Calculated properties

| Crystal | Symmetry | Case | Theory | Result |
|---|---|---|---|---|
| ZrSSe | P3̄m1, trigonal | free-standing 2D crystal, 3 layers thick | PBE+D3(BJ) | mean distance to the closest neighbouring atom 2.613 Å; vertical height h between the lowest and highest atoms 15.45 Å; mean interlayer distance 6.092 Å |
| orthorhombic NiGe(0 1 0) | Pnma, orthorhombic | film thickness 8.6 Å | DFT-PBEsol | mean distance to the closest neighbouring atom 2.310 Å; film thickness measured between the outermost atomic centers 6.861 Å; shortest interatomic distance 2.294 Å |
| ordered MoS₁.₅Se₀.₅ | Cm, monoclinic | free-standing 2D crystal, 4 layers thick | PBE+D3(BJ) | mean distance to the closest neighbouring atom 2.419 Å; vertical height h between the lowest and highest atoms 21.82 Å; mean interlayer distance 6.176 Å |
| PbSnI4 | P2/m | sheet, 1 layer | PBE+D3(BJ) | mean distance to the closest neighbouring atom 3.203 Å; vertical height h between the lowest and highest atoms 3.814 Å; unit-cell edge length a 4.502 Å; unit-cell parameter b 7.798 Å |